Zr2NiPdSn2 [P-4m2] / DFT-r2SCAN / volume: 20.3 Å³/atom
rhombohedral BiAlO₃ [R-3] / DFT-HSE06 / calculated band gap: 4.13 eV
V2WCr [Fm-3m] / DFT-r2SCAN / largest atomic moment: 1.61 μB / magnetisation: 0.00 T / size of the spin polarisation at Fermi level: 0.00 %
orthorhombic CaCdNb₂O₇ [Ima2], (100) surface / DFT-PBEsol / ionization energy: 6.16 eV
Mn5GeSi2 [Cmcm], (111) surface / DFT-r2SCAN / work function: 4.09 eV
Co3Mn2O8 [Imm2] / r2SCAN+U / density: 5.21 g/cm³ / energy above competing phases: 30 meV/atom
orthorhombic Cd₂ZnTe₂Se [Cmc2₁] / r2SCAN+rVV10 / shear modulus: 17 GPa / Young's modulus: 45 GPa
Co4(HPO2Cl)(H2PO2)3Cl4·4H2O [P1] / r2SCAN+U+rVV10 / net magnetic moment: 0.00 μB/atom
triclinic La₂MgScSiN₅ [P-1] / r2SCAN+rVV10 / formation energy: -1.60 eV/atom
Ni8OSe15 [P1] / DFT-r2SCAN / volume: 18.2 Å³/atom
tetragonal Mg₃Zr₄N₇ [I4/mmm] / DFT-r2SCAN / shear modulus: 161 GPa / Young's modulus: 389 GPa
monoclinic Cs₂CuAlCl₅F [P2₁/m] / DFT-HSE06 / formation energy: -1.96 eV/atom
CsTlLa2Th2Ti2O12 [Pmma] / DFT-r2SCAN / density: 7.10 g/cm³ / energy above competing phases: 47 meV/atom / cohesive energy: 6.69 eV/atom
cubic Er₃Sb₅O₁₂ [I-43m] / DFT-r2SCAN (remark: 4f moments left out) / net magnetic moment: 0.00 μB/atom
orthorhombic LiMgBeSi₂B₁₁ [Cmc2₁] / DFT-r2SCAN / density: 2.41 g/cm³ / energy above competing phases: 41 meV/atom / cohesive energy: 5.42 eV/atom
Ir3Cd2P [P4132] / DFT-r2SCAN / formation energy: -0.16 eV/atom
orthorhombic InAl₃Sb₃As [Pmc2₁] / DFT-r2SCAN / bulk modulus: 56 GPa
orthorhombic HfTa [Cmmm] / DFT-r2SCAN / formation energy: 0.18 eV/atom
hexagonal NaNd₃SiS₇ [P6₃], (30-31) surface / DFT-r2SCAN / surface energy: 0.79 J/m2
trigonal stannous chloride (SnCl₂) [P-3m1], (0001) surface / r2SCAN+rVV10 / surface energy: 0.09 J/m2
Co5BeGa4 [P4/mmm] / DFT-r2SCAN / volume: 11.1 Å³/atom
Cu2MgSiSe3S [Pmn21] / r2SCAN+rVV10 / density: 4.47 g/cm³ / energy above competing phases: 22 meV/atom / cohesive energy: 3.94 eV/atom
orthorhombic Ce₂ZrO₆ [Ccce] / DFT-r2SCAN / volume: 12.8 Å³/atom
Ba6Ga12O23(O2) [C2] / DFT-r2SCAN / net magnetic moment: 0.00 μB/atom